[GGA-PBE] SiO2 in R32: ε(0) = 3.6; vs measured: SiO2 (phase not stated): static permittivity = 3.9
[GGA-PBEsol] ScPb2NbO6 in No. 38, biaxially strained by +2% in the (001) plane, cell otherwise fixed: ε(0) = 53.2
[GGA-PBE] CaSiO3 in R-3c: ε(0) = 21.3; vs measured: CaSiO3 (wollastonite, P-1): static permittivity = 6.6
[LDA] hafnium(IV) silicate (HfSiO4) in No. 119, under biaxial strain of -0.75% in the (001) plane: ε(0) = 11.9; vs measured: unstrained HfSiO4 (amorphous): static permittivity = 15